## o-Hf0.5Zr0.5O2(100) on a-SiO2, Zr atom (bonded to 7 O at 1.97 to 2.67 Å; 2.6 Å from the defect's centre; 1.2 Å into the orthorhombic Hf0.5Zr0.5O2 from the interface) at interstitial H (charge +1; 0.4 Å into the orthorhombic Hf0.5Zr0.5O2 from the interface) in a stack
HSE06 results
remark: one small model of the interface; the alloy is an ordered stand-in
IAO partial charge on Zr in the ground state: 1.66 e